Relaxed structures from a DFT study of Cu substituting for Ni at the coincidence interface of NiAl(110) with Ta-terminated WC-type TaN(0001)

They can include metastable forms and reference structures, such as a clean host or a free molecule. Learned potentials proposed many of the starting structures, and made any amorphous part.

A periodic cell (Al78CuN60Ni77Ta80), relaxed in r2SCAN with the first 66 atoms held:
296
Lattice="-8.5906 8.0993 0 -5.7271 -12.149 0 -0.0582 0.4346 23.472" pbc="T T T"
Ni -6.718 -8.091 0.208
Ni -8.602 -3.862 0.227
Ni -9.191 -7.837 0.317
Ni -6.102 -4.305 0.259
Ni -3.56 -4.176 0.258
Ni -12.082 -3.805 0.308
Ni -11.728 -0.152 0.332
Ni -0.564 -0.095 0.284
Ni -8.913 0.208 0.302
Ni -9.167 4.173 0.252
Ni -5.968 4.305 0.345
Al -4.942 -9.923 0.364
Al -4.818 -6.424 0.356
Al -10.448 -5.653 0.384
Al -2.179 -2.166 0.442
Al -10.343 -2.115 0.378
Al -7.555 -1.764 0.414
Al -1.997 1.885 0.4
Al -10.459 2.085 0.374
Al -7.443 2.376 0.408
Al -7.668 6.096 0.378
Al -4.993 -2.033 0.492
Ni -3.462 -0.178 0.512
Ni -6.156 0.343 0.475
Al -4.598 2.141 0.517
Al -7.687 -6.005 0.758
N -4.347 -6.405 20.047
N -5.057 -9.253 20.054
N -7.192 -7.238 20.104
N -9.377 -5.212 20.108
N -6.496 -4.389 20.088
N -3.619 -3.574 20.053
N -11.529 -3.186 20.069
N -8.662 -2.391 20.101
N -5.774 -1.571 20.094
N -2.891 -0.736 20.09
N -10.801 -0.348 20.075
N -7.946 0.446 20.101
N -5.075 1.257 20.11
N -2.199 2.089 20.079
N -10.095 2.502 20.054
N -7.24 3.281 20.074
N -4.354 4.089 20.077
N -9.35 5.323 20.077
N -6.504 6.116 20.08
N -8.64 8.171 20.066
Ta -6.258 -10.439 21.516
Ta -8.389 -8.433 21.543
Ta -5.473 -7.631 21.539
Ta -10.57 -6.49 21.504
Ta -4.807 -4.744 21.475
Ta -12.706 -4.4 21.525
Ta -6.971 -2.798 21.55
Ta -4.045 -1.955 21.532
Ta -12.017 -1.556 21.528
Ta -1.183 -1.141 21.531
Ta -9.159 -0.771 21.541
Ta -11.3 1.288 21.519
Ta -8.502 2.066 21.524
Ta -5.632 2.887 21.543
Ta -10.563 4.123 21.522
Ta -7.689 4.861 21.549
Ta -7.681 -5.612 21.599
Ta -9.924 -3.611 21.555
Ta -6.274 0.002 21.598
Ta -3.388 0.92 21.597
Ni -3.38 -6.104 2.348
Ni -11.927 -1.973 2.341
Ni -6.302 -10.115 2.409
Al -4.817 -8.118 2.396
Ni -11.881 -5.94 2.376
Al -4.811 -4.054 2.413
Al -13.406 -3.992 2.357
Al -1.968 -4.042 2.372
Al -10.443 -3.924 2.401
Ni -8.964 -1.928 2.43
Al -1.956 -0.013 2.428
Al -10.434 0.054 2.373
Ni -9.017 2.123 2.376
Al -7.601 4.179 2.375
Ni -9.122 6.111 2.379
Al -7.7 -8.073 2.473
Ni -6.169 -6.073 2.54
Al -7.588 -3.969 2.471
Ni -3.462 -2.012 2.509
Ni -6.228 -1.933 2.541
Al -7.605 0.131 2.45
Al -4.807 0.068 2.518
Ni -3.339 2.048 2.527
Ni -6.151 2.142 2.493
Al -4.754 4.15 2.455
Ni -9.132 -5.991 2.581
Ni -11.935 -3.957 4.382
Ni -3.367 -3.97 4.422
Al -13.373 -1.966 4.393
Al -10.482 -1.962 4.413
Al -1.921 -1.977 4.443
Ni -11.907 0.041 4.385
Ni -0.49 0.039 4.416
Al -10.497 2.088 4.395
Ni -9.062 4.121 4.369
Ni -6.193 4.102 4.447
Al -7.625 6.141 4.399
Al -7.646 -10.072 4.485
Ni -9.099 -8.032 4.524
Ni -6.222 -8.042 4.459
Al -10.536 -6 4.521
Al -7.65 -6.021 4.526
Al -4.749 -6.033 4.466
Ni -9.062 -3.997 4.481
Ni -6.217 -4.023 4.494
Al -7.645 -1.967 4.522
Al -4.818 -1.965 4.535
Ni -3.366 0.04 4.51
Ni -9.052 0.069 4.457
Ni -6.228 0.079 4.539
Al -7.638 2.104 4.47
Al -4.779 2.086 4.533
Ni -6.191 -10.032 6.439
Al -4.743 -8.027 6.427
Ni -3.331 -5.969 6.442
Al -13.372 -3.98 6.406
Ni -11.925 -1.973 6.416
Al -10.504 0.062 6.436
Al -10.485 4.12 6.414
Al -7.611 4.096 6.438
Ni -9.033 6.133 6.429
Al -7.637 -8.02 6.514
Ni -11.963 -5.998 6.51
Ni -6.195 -6.017 6.524
Al -10.517 -4.004 6.477
Al -7.655 -3.992 6.547
Al -4.805 -3.968 6.47
Ni -9.097 -1.98 6.507
Ni -3.334 -1.959 6.493
Al -7.668 0.053 6.544
Al -1.906 0.074 6.456
Ni -9.084 2.091 6.465
Ni -3.338 2.102 6.523
Ni -9.092 -6.024 6.577
Ni -6.246 -1.95 6.571
Al -4.777 0.063 6.556
Ni -6.218 2.052 6.558
Al -4.8 4.104 6.553
Ni -12.025 -4.028 8.437
Ni -3.374 -3.941 8.388
Al -13.355 -1.951 8.441
Al -1.835 -1.932 8.446
Ni -11.909 0.029 8.433
Ni -0.483 0.106 8.406
Ni -9.012 4.087 8.378
Al -7.592 -9.985 8.518
Ni -6.118 -7.973 8.469
Al -4.735 -5.964 8.5
Al -10.536 -2.04 8.51
Al -4.744 -1.895 8.543
Ni -9.171 0.008 8.533
Ni -3.244 0.104 8.531
Al -10.543 2.057 8.467
Al -7.661 6.087 8.529
Ni -9.038 -8.011 8.579
Al -10.571 -6.079 8.571
Al -7.614 -5.96 8.579
Ni -9.138 -4.028 8.57
Ni -6.17 -3.93 8.573
Al -7.692 -1.976 8.59
Ni -6.227 0.06 8.611
Al -7.704 2.012 8.554
Al -4.726 2.077 8.582
Ni -6.263 4.013 8.598
Al -10.482 4.078 10.183
Al -13.58 -4.041 10.441
Ni -6.105 -9.786 10.476
Al -4.583 -7.963 10.464
Al -7.439 -7.785 10.545
Al -10.762 -4.241 10.511
Ni -11.995 -2.234 10.466
Al -1.829 0.286 10.544
Ni -5.988 -5.836 10.595
Ni -3.466 -5.777 10.626
Al -7.672 -4.028 10.575
Al -4.736 -3.645 10.562
Ni -6.349 -1.779 10.644
Al -10.595 -0.156 10.553
Al -4.651 -0.052 10.575
Al -7.818 0.188 10.588
Ni -6.044 1.901 10.612
Al -7.703 3.719 10.593
Al -4.75 4.117 10.579
Ni -9.136 -5.982 10.695
Ni -9.152 -2.122 10.666
Cu -2.89 -1.871 10.69
Ni -3.198 2.24 10.657
Ni -8.995 5.864 10.689
Ni -6.457 5.945 10.702
Ni -9.591 1.986 10.757
Ta -6.288 -10.522 12.832
Ta -11.993 -1.506 12.834
Ta -10.561 4.109 12.822
Ta -8.502 -8.454 12.908
Ta -5.631 -7.643 12.891
Ta -10.557 -6.404 12.897
Ta -7.682 -5.667 12.884
Ta -4.848 -4.871 12.923
Ta -12.636 -4.387 12.888
Ta -9.775 -3.559 12.893
Ta -6.981 -2.776 12.903
Ta -4.203 -1.989 12.888
Ta -1.247 -1.171 12.886
Ta -9.116 -0.717 12.907
Ta -6.275 0.066 12.9
Ta -3.425 0.857 12.897
Ta -11.255 1.278 12.875
Ta -8.328 2.089 12.886
Ta -5.571 2.911 12.908
Ta -7.675 4.975 12.948
N -5.08 -9.271 14.323
N -9.348 -5.203 14.348
N -3.653 -3.593 14.322
N -11.484 -3.162 14.332
N -2.935 -0.764 14.337
N -10.791 -0.341 14.343
N -2.222 2.072 14.339
N -10.058 2.483 14.316
N -9.362 5.329 14.338
N -8.641 8.15 14.331
N -7.24 -7.246 14.363
N -4.356 -6.44 14.351
N -6.507 -4.412 14.353
N -8.64 -2.358 14.36
N -5.802 -1.566 14.362
N -7.916 0.467 14.37
N -5.071 1.276 14.358
N -7.209 3.317 14.38
N -4.367 4.123 14.374
N -6.483 6.146 14.366
Ta -10.557 4.108 15.741
Ta -6.262 -10.476 15.751
Ta -8.414 -8.452 15.779
Ta -5.55 -7.647 15.764
Ta -10.554 -6.413 15.783
Ta -7.696 -5.613 15.78
Ta -4.831 -4.807 15.769
Ta -12.701 -4.386 15.763
Ta -9.837 -3.58 15.773
Ta -6.978 -2.78 15.783
Ta -4.115 -1.97 15.767
Ta -11.988 -1.56 15.75
Ta -1.255 -1.156 15.762
Ta -9.123 -0.747 15.779
Ta -6.261 0.059 15.786
Ta -3.401 0.864 15.776
Ta -11.272 1.274 15.758
Ta -8.408 2.089 15.774
Ta -5.547 2.896 15.787
Ta -7.694 4.924 15.786
N -5.068 -9.259 17.199
N -7.218 -7.232 17.221
N -4.353 -6.426 17.201
N -9.359 -5.206 17.224
N -6.506 -4.401 17.22
N -3.632 -3.584 17.2
N -11.509 -3.179 17.207
N -8.647 -2.373 17.224
N -5.783 -1.564 17.224
N -2.92 -0.75 17.215
N -10.795 -0.348 17.207
N -7.93 0.46 17.224
N -5.067 1.268 17.229
N -2.205 2.079 17.213
N -10.08 2.491 17.199
N -7.216 3.294 17.224
N -4.354 4.102 17.225
N -9.367 5.324 17.206
N -6.499 6.136 17.217
N -8.646 8.159 17.201
Ta -6.26 -10.466 18.643
Ta -5.545 -7.631 18.648
Ta -4.83 -4.796 18.638
Ta -12.704 -4.398 18.648
Ta -11.989 -1.56 18.644
Ta -11.274 1.277 18.641
Ta -10.555 4.115 18.637
Ta -8.408 -8.448 18.663
Ta -10.557 -6.427 18.659
Ta -7.694 -5.613 18.682
Ta -9.843 -3.591 18.665
Ta -6.981 -2.778 18.669
Ta -4.11 -1.958 18.657
Ta -1.246 -1.15 18.653
Ta -9.127 -0.758 18.664
Ta -6.261 0.052 18.68
Ta -3.396 0.869 18.674
Ta -8.414 2.077 18.656
Ta -5.548 2.881 18.67
Ta -7.695 4.916 18.659

A periodic cell (Al78CuN60Ni77Ta80), relaxed in r2SCAN with the first 66 atoms held:
296
Lattice="-8.5906 8.0993 0 -5.7271 -12.149 0 -0.0582 0.4346 23.472" pbc="T T T"
Ni -6.718 -8.091 0.208
Ni -8.602 -3.862 0.227
Ni -9.191 -7.837 0.317
Ni -6.102 -4.305 0.259
Ni -3.56 -4.176 0.258
Ni -12.082 -3.805 0.308
Ni -11.728 -0.152 0.332
Ni -0.564 -0.095 0.284
Ni -8.913 0.208 0.302
Ni -9.167 4.173 0.252
Ni -5.968 4.305 0.345
Al -4.942 -9.923 0.364
Al -4.818 -6.424 0.356
Al -10.448 -5.653 0.384
Al -2.179 -2.166 0.442
Al -10.343 -2.115 0.378
Al -7.555 -1.764 0.414
Al -1.997 1.885 0.4
Al -10.459 2.085 0.374
Al -7.443 2.376 0.408
Al -7.668 6.096 0.378
Al -4.993 -2.033 0.492
Ni -3.462 -0.178 0.512
Ni -6.156 0.343 0.475
Al -4.598 2.141 0.517
Al -7.687 -6.005 0.758
N -4.347 -6.405 20.047
N -5.057 -9.253 20.054
N -7.192 -7.238 20.104
N -9.377 -5.212 20.108
N -6.496 -4.389 20.088
N -3.619 -3.574 20.053
N -11.529 -3.186 20.069
N -8.662 -2.391 20.101
N -5.774 -1.571 20.094
N -2.891 -0.736 20.09
N -10.801 -0.348 20.075
N -7.946 0.446 20.101
N -5.075 1.257 20.11
N -2.199 2.089 20.079
N -10.095 2.502 20.054
N -7.24 3.281 20.074
N -4.354 4.089 20.077
N -9.35 5.323 20.077
N -6.504 6.116 20.08
N -8.64 8.171 20.066
Ta -6.258 -10.439 21.516
Ta -8.389 -8.433 21.543
Ta -5.473 -7.631 21.539
Ta -10.57 -6.49 21.504
Ta -4.807 -4.744 21.475
Ta -12.706 -4.4 21.525
Ta -6.971 -2.798 21.55
Ta -4.045 -1.955 21.532
Ta -12.017 -1.556 21.528
Ta -1.183 -1.141 21.531
Ta -9.159 -0.771 21.541
Ta -11.3 1.288 21.519
Ta -8.502 2.066 21.524
Ta -5.632 2.887 21.543
Ta -10.563 4.123 21.522
Ta -7.689 4.861 21.549
Ta -7.681 -5.612 21.599
Ta -9.924 -3.611 21.555
Ta -6.274 0.002 21.598
Ta -3.388 0.92 21.597
Ni -3.382 -6.104 2.348
Ni -11.93 -1.972 2.338
Ni -6.307 -10.113 2.406
Al -4.823 -8.117 2.391
Ni -11.888 -5.94 2.379
Al -4.813 -4.053 2.414
Al -13.41 -3.991 2.359
Al -1.971 -4.041 2.375
Al -10.45 -3.924 2.403
Ni -8.965 -1.929 2.426
Al -1.959 -0.013 2.431
Al -10.435 0.054 2.37
Al -7.606 0.131 2.45
Ni -9.019 2.122 2.378
Al -7.607 4.179 2.378
Ni -9.125 6.113 2.383
Al -7.708 -8.073 2.47
Ni -6.172 -6.073 2.538
Al -7.592 -3.97 2.471
Ni -3.463 -2.011 2.512
Ni -6.229 -1.934 2.54
Al -4.81 0.067 2.519
Ni -3.345 2.047 2.525
Ni -6.155 2.142 2.494
Al -4.761 4.151 2.455
Ni -9.139 -5.991 2.58
Ni -11.942 -3.956 4.387
Ni -3.371 -3.974 4.43
Al -13.38 -1.965 4.385
Al -10.485 -1.961 4.403
Ni -11.911 0.042 4.375
Ni -0.496 0.043 4.422
Al -10.502 2.09 4.395
Ni -9.069 4.122 4.374
Al -7.635 6.142 4.408
Al -7.658 -10.072 4.48
Ni -9.11 -8.028 4.518
Ni -6.233 -8.039 4.451
Al -10.546 -5.998 4.523
Al -7.66 -6.02 4.523
Al -4.756 -6.032 4.462
Ni -9.068 -3.996 4.483
Ni -6.224 -4.024 4.491
Al -7.645 -1.967 4.519
Al -4.822 -1.966 4.539
Al -1.926 -1.976 4.45
Ni -3.374 0.041 4.514
Ni -9.054 0.072 4.453
Ni -6.232 0.079 4.54
Al -7.644 2.106 4.473
Al -4.787 2.087 4.532
Ni -6.204 4.102 4.453
Ni -6.207 -10.032 6.42
Al -4.754 -8.023 6.406
Ni -3.343 -5.972 6.441
Al -13.374 -3.981 6.417
Ni -11.927 -1.966 6.396
Al -10.508 0.069 6.426
Al -10.496 4.126 6.425
Ni -9.048 6.137 6.448
Al -7.65 -8.021 6.507
Ni -11.973 -6 6.516
Ni -6.209 -6.019 6.518
Al -10.528 -4.004 6.483
Al -4.822 -3.965 6.467
Ni -9.099 -1.975 6.487
Ni -3.341 -1.956 6.503
Al -7.676 0.058 6.544
Al -1.911 0.074 6.463
Ni -9.094 2.098 6.47
Ni -3.351 2.102 6.52
Al -7.627 4.1 6.451
Ni -9.103 -6.023 6.575
Al -7.668 -3.99 6.55
Ni -6.253 -1.946 6.579
Al -4.787 0.064 6.563
Ni -6.224 2.058 6.557
Al -4.81 4.105 6.555
Ni -3.409 -3.932 8.38
Al -13.361 -1.94 8.388
Ni -11.924 0.069 8.399
Ni -0.482 0.132 8.422
Ni -9.037 4.079 8.404
Al -7.608 -9.987 8.51
Ni -6.121 -7.984 8.45
Al -4.76 -5.952 8.499
Ni -12.024 -4.026 8.479
Al -10.536 -2.019 8.469
Al -1.851 -1.919 8.486
Ni -9.186 0.02 8.534
Ni -3.249 0.102 8.532
Al -7.71 2.018 8.548
Al -10.56 2.077 8.472
Al -7.679 6.085 8.533
Ni -9.044 -8.014 8.577
Al -10.576 -6.085 8.572
Al -7.623 -5.961 8.575
Ni -9.167 -4.024 8.584
Ni -6.19 -3.92 8.575
Al -7.711 -1.97 8.591
Al -4.749 -1.885 8.562
Ni -6.252 0.062 8.616
Al -4.737 2.075 8.583
Ni -6.273 4.018 8.606
Al -10.565 4.121 10.193
Ni -6.096 -9.83 10.435
Al -4.604 -7.961 10.445
Cu -12.012 -2.275 10.444
Al -7.419 -7.828 10.533
Al -13.623 -4.108 10.472
Al -10.606 -0.121 10.543
Al -1.862 0.263 10.545
Ni -6.031 -5.824 10.598
Ni -3.506 -5.782 10.633
Al -10.743 -4.317 10.556
Al -7.693 -4.005 10.578
Al -4.759 -3.621 10.57
Ni -6.386 -1.764 10.648
Al -4.654 -0.072 10.577
Al -7.838 0.213 10.589
Ni -6.037 1.895 10.617
Al -7.719 3.707 10.598
Al -4.757 4.127 10.58
Ni -9.05 -6.023 10.688
Ni -9.198 -2.115 10.663
Ni -2.931 -1.843 10.697
Ni -3.211 2.24 10.651
Ni -9.023 5.823 10.697
Ni -6.499 5.93 10.703
Ni -9.621 2.038 10.76
Ta -6.281 -10.524 12.824
Ta -10.547 4.107 12.825
Ta -8.5 -8.453 12.902
Ta -5.621 -7.647 12.888
Ta -10.55 -6.403 12.895
Ta -7.674 -5.666 12.888
Ta -4.839 -4.873 12.924
Ta -12.622 -4.384 12.898
Ta -9.769 -3.558 12.907
Ta -6.972 -2.779 12.906
Ta -4.186 -1.991 12.869
Ta -11.984 -1.502 12.853
Ta -1.239 -1.181 12.876
Ta -9.114 -0.721 12.907
Ta -6.278 0.064 12.899
Ta -3.426 0.855 12.891
Ta -11.251 1.281 12.877
Ta -8.33 2.087 12.889
Ta -5.569 2.91 12.907
Ta -7.666 4.971 12.949
N -5.073 -9.271 14.324
N -3.647 -3.592 14.319
N -11.475 -3.165 14.34
N -2.931 -0.769 14.328
N -10.786 -0.342 14.346
N -2.219 2.069 14.331
N -10.054 2.48 14.32
N -9.356 5.329 14.337
N -8.636 8.151 14.328
N -7.235 -7.248 14.361
N -4.352 -6.441 14.352
N -9.341 -5.205 14.353
N -6.5 -4.412 14.355
N -8.633 -2.356 14.364
N -5.795 -1.566 14.359
N -7.913 0.465 14.372
N -5.068 1.274 14.356
N -7.206 3.314 14.38
N -4.363 4.123 14.372
N -6.475 6.144 14.368
Ta -6.259 -10.477 15.748
Ta -10.553 4.108 15.741
Ta -8.41 -8.453 15.777
Ta -5.546 -7.647 15.763
Ta -10.55 -6.415 15.784
Ta -7.692 -5.614 15.781
Ta -4.827 -4.807 15.769
Ta -12.697 -4.387 15.766
Ta -9.832 -3.581 15.778
Ta -6.973 -2.78 15.784
Ta -4.112 -1.971 15.763
Ta -11.985 -1.561 15.754
Ta -1.251 -1.156 15.758
Ta -9.118 -0.747 15.781
Ta -6.257 0.058 15.785
Ta -3.397 0.862 15.772
Ta -11.268 1.273 15.76
Ta -8.404 2.088 15.776
Ta -5.543 2.895 15.786
Ta -7.69 4.924 15.786
N -5.065 -9.26 17.199
N -7.215 -7.234 17.22
N -4.35 -6.427 17.201
N -9.356 -5.208 17.226
N -6.503 -4.402 17.221
N -3.629 -3.584 17.199
N -11.506 -3.18 17.21
N -8.643 -2.373 17.226
N -5.78 -1.564 17.223
N -2.917 -0.751 17.212
N -10.793 -0.348 17.208
N -7.927 0.459 17.225
N -5.064 1.267 17.228
N -2.202 2.078 17.211
N -10.078 2.491 17.2
N -7.214 3.294 17.224
N -4.351 4.101 17.224
N -9.365 5.324 17.205
N -6.496 6.135 17.218
N -8.644 8.159 17.2
Ta -6.259 -10.467 18.642
Ta -5.544 -7.631 18.648
Ta -4.828 -4.796 18.638
Ta -12.703 -4.398 18.649
Ta -11.988 -1.56 18.646
Ta -11.273 1.277 18.641
Ta -10.554 4.115 18.637
Ta -8.407 -8.448 18.663
Ta -10.555 -6.428 18.659
Ta -7.692 -5.614 18.683
Ta -9.841 -3.591 18.667
Ta -6.979 -2.778 18.67
Ta -4.108 -1.958 18.656
Ta -1.245 -1.15 18.651
Ta -9.126 -0.758 18.665
Ta -6.259 0.051 18.68
Ta -3.395 0.868 18.672
Ta -8.412 2.076 18.657
Ta -5.547 2.88 18.67
Ta -7.694 4.916 18.659

A periodic cell (Al78CuN60Ni77Ta80), relaxed in r2SCAN with the first 66 atoms held:
296
Lattice="-8.5906 8.0993 0 -5.7271 -12.149 0 -0.0582 0.4346 23.472" pbc="T T T"
Ni -6.718 -8.091 0.208
Ni -8.602 -3.862 0.227
Ni -9.191 -7.837 0.317
Ni -6.102 -4.305 0.259
Ni -3.56 -4.176 0.258
Ni -12.082 -3.805 0.308
Ni -11.728 -0.152 0.332
Ni -0.564 -0.095 0.284
Ni -8.913 0.208 0.302
Ni -9.167 4.173 0.252
Ni -5.968 4.305 0.345
Al -4.942 -9.923 0.364
Al -4.818 -6.424 0.356
Al -10.448 -5.653 0.384
Al -2.179 -2.166 0.442
Al -10.343 -2.115 0.378
Al -7.555 -1.764 0.414
Al -1.997 1.885 0.4
Al -10.459 2.085 0.374
Al -7.443 2.376 0.408
Al -7.668 6.096 0.378
Al -4.993 -2.033 0.492
Ni -3.462 -0.178 0.512
Ni -6.156 0.343 0.475
Al -4.598 2.141 0.517
Al -7.687 -6.005 0.758
N -4.347 -6.405 20.047
N -5.057 -9.253 20.054
N -7.192 -7.238 20.104
N -9.377 -5.212 20.108
N -6.496 -4.389 20.088
N -3.619 -3.574 20.053
N -11.529 -3.186 20.069
N -8.662 -2.391 20.101
N -5.774 -1.571 20.094
N -2.891 -0.736 20.09
N -10.801 -0.348 20.075
N -7.946 0.446 20.101
N -5.075 1.257 20.11
N -2.199 2.089 20.079
N -10.095 2.502 20.054
N -7.24 3.281 20.074
N -4.354 4.089 20.077
N -9.35 5.323 20.077
N -6.504 6.116 20.08
N -8.64 8.171 20.066
Ta -6.258 -10.439 21.516
Ta -8.389 -8.433 21.543
Ta -5.473 -7.631 21.539
Ta -10.57 -6.49 21.504
Ta -4.807 -4.744 21.475
Ta -12.706 -4.4 21.525
Ta -6.971 -2.798 21.55
Ta -4.045 -1.955 21.532
Ta -12.017 -1.556 21.528
Ta -1.183 -1.141 21.531
Ta -9.159 -0.771 21.541
Ta -11.3 1.288 21.519
Ta -8.502 2.066 21.524
Ta -5.632 2.887 21.543
Ta -10.563 4.123 21.522
Ta -7.689 4.861 21.549
Ta -7.681 -5.612 21.599
Ta -9.924 -3.611 21.555
Ta -6.274 0.002 21.598
Ta -3.388 0.92 21.597
Ni -3.38 -6.103 2.349
Ni -11.929 -1.972 2.342
Ni -6.304 -10.113 2.408
Al -4.819 -8.118 2.395
Ni -11.886 -5.941 2.375
Al -4.812 -4.053 2.411
Al -13.408 -3.991 2.358
Al -1.968 -4.041 2.374
Al -10.447 -3.924 2.401
Ni -8.966 -1.927 2.429
Al -1.957 -0.013 2.429
Al -10.435 0.054 2.372
Ni -9.018 2.123 2.377
Al -7.605 4.179 2.379
Ni -9.123 6.113 2.38
Al -7.703 -8.074 2.472
Ni -6.169 -6.074 2.537
Al -7.591 -3.969 2.468
Ni -3.462 -2.011 2.509
Ni -6.23 -1.933 2.539
Al -7.607 0.131 2.451
Al -4.81 0.068 2.517
Ni -3.341 2.047 2.527
Ni -6.154 2.142 2.494
Al -4.759 4.149 2.456
Ni -9.136 -5.992 2.578
Ni -11.938 -3.958 4.382
Ni -3.37 -3.971 4.422
Al -13.376 -1.966 4.391
Al -10.484 -1.962 4.41
Al -1.924 -1.978 4.444
Ni -11.909 0.044 4.383
Ni -0.494 0.04 4.416
Al -10.499 2.089 4.395
Ni -9.066 4.122 4.378
Al -7.631 6.14 4.402
Al -7.65 -10.072 4.485
Ni -9.103 -8.03 4.518
Ni -6.226 -8.042 4.458
Al -10.538 -6 4.515
Al -7.654 -6.022 4.522
Al -4.753 -6.034 4.463
Ni -9.063 -3.996 4.478
Ni -6.222 -4.024 4.486
Al -7.646 -1.966 4.521
Al -4.823 -1.965 4.532
Ni -3.371 0.041 4.51
Ni -9.053 0.07 4.458
Ni -6.23 0.08 4.539
Al -7.642 2.105 4.473
Al -4.783 2.086 4.533
Ni -6.199 4.102 4.454
Ni -6.196 -10.038 6.439
Al -4.748 -8.029 6.423
Ni -3.337 -5.975 6.436
Al -13.373 -3.981 6.405
Ni -11.927 -1.972 6.412
Al -10.508 0.062 6.435
Al -10.491 4.119 6.423
Ni -9.047 6.131 6.44
Al -7.644 -8.025 6.509
Ni -11.96 -5.998 6.496
Ni -6.204 -6.023 6.518
Al -10.518 -4.003 6.474
Al -7.66 -3.991 6.544
Al -4.819 -3.972 6.459
Ni -9.099 -1.977 6.501
Ni -3.346 -1.962 6.485
Al -7.669 0.055 6.543
Al -1.913 0.071 6.455
Ni -9.091 2.09 6.469
Ni -3.344 2.099 6.521
Al -7.623 4.096 6.454
Ni -9.095 -6.024 6.571
Ni -6.247 -1.948 6.575
Al -4.781 0.063 6.56
Ni -6.218 2.056 6.557
Al -4.804 4.103 6.553
Ni -12.02 -4.031 8.441
Ni -3.408 -3.943 8.368
Al -13.353 -1.951 8.437
Ni -11.912 0.03 8.426
Ni -0.481 0.109 8.401
Ni -9.033 4.079 8.42
Al -7.599 -9.991 8.514
Ni -6.127 -7.981 8.461
Al -4.748 -5.969 8.498
Al -10.534 -2.033 8.503
Al -1.867 -1.93 8.455
Ni -9.171 0.019 8.53
Ni -3.243 0.094 8.537
Al -7.702 2.017 8.547
Al -10.558 2.063 8.472
Al -7.656 6.088 8.495
Ni -9.042 -8.013 8.574
Al -10.57 -6.079 8.57
Al -7.62 -5.96 8.575
Ni -9.143 -4.025 8.567
Ni -6.177 -3.929 8.57
Al -7.699 -1.972 8.588
Al -4.745 -1.893 8.553
Ni -6.237 0.06 8.616
Al -4.726 2.072 8.583
Ni -6.264 4.016 8.603
Al -1.998 -3.995 10.191
Al -13.563 -4.004 10.435
Ni -6.115 -9.798 10.467
Al -4.594 -7.98 10.452
Al -7.439 -7.793 10.539
Al -10.763 -4.253 10.519
Ni -11.971 -2.219 10.457
Al -10.594 -0.122 10.549
Al -1.837 0.27 10.547
Ni -6.011 -5.829 10.589
Ni -3.503 -5.798 10.646
Al -7.681 -4.015 10.573
Al -4.749 -3.621 10.569
Ni -6.383 -1.768 10.648
Al -4.639 -0.093 10.577
Al -7.831 0.217 10.59
Ni -6.007 1.875 10.628
Al -7.669 3.681 10.612
Al -4.747 4.121 10.58
Ni -9.111 -5.985 10.695
Ni -9.167 -2.108 10.665
Ni -2.894 -1.839 10.707
Ni -3.194 2.242 10.657
Cu -8.988 5.849 10.676
Ni -6.48 5.944 10.686
Ni -9.611 2.048 10.755
Ta -6.286 -10.524 12.828
Ta -11.987 -1.503 12.829
Ta -10.545 4.115 12.829
Ta -8.5 -8.453 12.905
Ta -5.625 -7.64 12.886
Ta -10.556 -6.402 12.895
Ta -7.68 -5.665 12.885
Ta -4.848 -4.87 12.924
Ta -12.638 -4.387 12.889
Ta -9.773 -3.559 12.893
Ta -6.977 -2.778 12.905
Ta -4.19 -1.999 12.869
Ta -1.255 -1.177 12.905
Ta -9.114 -0.719 12.908
Ta -6.277 0.063 12.899
Ta -3.429 0.856 12.889
Ta -11.249 1.283 12.88
Ta -8.33 2.088 12.89
Ta -5.569 2.911 12.91
Ta -7.67 4.97 12.96
N -5.078 -9.27 14.319
N -9.346 -5.203 14.347
N -3.65 -3.593 14.32
N -11.482 -3.162 14.33
N -2.932 -0.767 14.331
N -10.788 -0.341 14.344
N -2.222 2.07 14.333
N -10.055 2.481 14.321
N -8.64 8.152 14.333
N -7.238 -7.246 14.361
N -4.353 -6.44 14.351
N -6.504 -4.412 14.355
N -8.638 -2.358 14.36
N -5.797 -1.567 14.36
N -7.914 0.465 14.372
N -5.069 1.274 14.356
N -7.207 3.315 14.383
N -4.365 4.124 14.373
N -9.36 5.328 14.351
N -6.479 6.148 14.368
Ta -6.261 -10.475 15.75
Ta -11.987 -1.56 15.749
Ta -10.555 4.107 15.745
Ta -8.412 -8.452 15.777
Ta -5.548 -7.647 15.762
Ta -10.552 -6.413 15.783
Ta -7.694 -5.614 15.78
Ta -4.83 -4.807 15.769
Ta -12.699 -4.386 15.764
Ta -9.836 -3.58 15.772
Ta -6.976 -2.78 15.783
Ta -4.114 -1.97 15.764
Ta -1.252 -1.155 15.767
Ta -9.121 -0.748 15.78
Ta -6.259 0.058 15.785
Ta -3.399 0.863 15.774
Ta -11.27 1.273 15.759
Ta -8.406 2.088 15.777
Ta -5.545 2.895 15.788
Ta -7.692 4.924 15.79
N -5.067 -9.259 17.198
N -7.217 -7.233 17.22
N -4.352 -6.427 17.201
N -9.358 -5.206 17.224
N -6.505 -4.402 17.22
N -3.631 -3.584 17.2
N -11.508 -3.179 17.207
N -8.646 -2.373 17.224
N -5.782 -1.564 17.223
N -2.919 -0.75 17.214
N -10.794 -0.348 17.207
N -7.928 0.459 17.225
N -5.065 1.267 17.229
N -2.204 2.078 17.212
N -10.079 2.491 17.201
N -7.215 3.294 17.226
N -4.352 4.102 17.224
N -9.366 5.324 17.209
N -6.497 6.136 17.218
N -8.645 8.16 17.202
Ta -6.259 -10.466 18.643
Ta -5.544 -7.631 18.647
Ta -4.829 -4.796 18.637
Ta -12.704 -4.397 18.649
Ta -11.988 -1.56 18.644
Ta -11.273 1.276 18.641
Ta -10.555 4.115 18.638
Ta -8.407 -8.448 18.663
Ta -10.556 -6.427 18.659
Ta -7.693 -5.614 18.682
Ta -9.842 -3.591 18.665
Ta -6.98 -2.778 18.669
Ta -4.109 -1.958 18.657
Ta -1.246 -1.15 18.654
Ta -9.127 -0.758 18.664
Ta -6.26 0.051 18.68
Ta -3.396 0.868 18.673
Ta -8.413 2.076 18.657
Ta -5.547 2.881 18.67
Ta -7.694 4.916 18.66
